ScZrCo2 (Fm-3m) | r²SCAN | interband contribution to ε2 at 3 eV 19 | interband contribution to ε2 at 5 eV 11
Sr2Rh4AgSn3 (P-4m2) | r²SCAN | interband contribution to ε2 at 3 eV 9.6 | interband contribution to ε2 at 5 eV 4.1
Zr2MoPd (P4/mmm) | r²SCAN | interband contribution to ε2 at 0.5 eV 70 | interband contribution to ε2 at 0.75 eV 56 | interband contribution to ε2 at 1 eV 38 | interband contribution to ε2 at 1.25 eV 30 | interband contribution to ε2 at 1.5 eV 27 | interband contribution to ε2 at 2 eV 25
Y2NiIrIn4 (Amm2) | r²SCAN | interband contribution to ε2 at 0.5 eV 52 | interband contribution to ε2 at 0.75 eV 33 | interband contribution to ε2 at 1 eV 31 | interband contribution to ε2 at 1.25 eV 22 | interband contribution to ε2 at 1.5 eV 21 | interband contribution to ε2 at 2 eV 18
Ba2Pt6GaAs (R-3m) | r²SCAN | interband contribution to ε2 at 3 eV 13 | interband contribution to ε2 at 5 eV 5.8
LaPt6Ga4 (P-6m2) | r²SCAN | interband contribution to ε2 at 0.5 eV 46 | interband contribution to ε2 at 0.75 eV 23 | interband contribution to ε2 at 1 eV 29 | interband contribution to ε2 at 1.25 eV 25 | interband contribution to ε2 at 1.5 eV 27 | interband contribution to ε2 at 2 eV 21
Pd4Pt2Zn (C2/m) | r²SCAN | interband contribution to ε2 at 3 eV 11 | interband contribution to ε2 at 5 eV 4.7
TiPd4Zn3 (Pmma) | r²SCAN | interband contribution to ε2 at 0.5 eV 68 | interband contribution to ε2 at 0.75 eV 56 | interband contribution to ε2 at 1 eV 47 | interband contribution to ε2 at 1.25 eV 28 | interband contribution to ε2 at 1.5 eV 22 | interband contribution to ε2 at 2 eV 24
VCr2Mn (Immm) | r²SCAN | interband contribution to ε2 at 3 eV 23 | interband contribution to ε2 at 5 eV 11
ScNbNi4Al2 (P4/mmm) | r²SCAN | interband contribution to ε2 at 3 eV 15 | interband contribution to ε2 at 5 eV 10
CaAg2Ge2 (I4/mmm) | r²SCAN | interband contribution to ε2 at 3 eV 9.7 | interband contribution to ε2 at 5 eV 7.5
MgNbPd2 (P4/mmm) | r²SCAN | interband contribution to ε2 at 3 eV 13 | interband contribution to ε2 at 5 eV 9.0
CaMg3Zn (P2_1/m) | r²SCAN | interband contribution to ε2 at 0.5 eV 97 | interband contribution to ε2 at 0.75 eV 66 | interband contribution to ε2 at 1 eV 44 | interband contribution to ε2 at 1.25 eV 25 | interband contribution to ε2 at 1.5 eV 19 | interband contribution to ε2 at 2 eV 15
Sr2MgNiSn6 (P-3m1) | r²SCAN | interband contribution to ε2 at 3 eV 13 | interband contribution to ε2 at 5 eV 5.2
LaTa2O6 (C2/m) | r²SCAN | interband contribution to ε2 at 0.5 eV 0.00 | interband contribution to ε2 at 0.75 eV 0.00 | interband contribution to ε2 at 1 eV 0.32 | interband contribution to ε2 at 1.25 eV 1.5 | interband contribution to ε2 at 1.5 eV 2.6 | interband contribution to ε2 at 2 eV 0.41
Ti4Ni4Si7 (I4/mmm) | r²SCAN | interband contribution to ε2 at 3 eV 12 | interband contribution to ε2 at 5 eV 13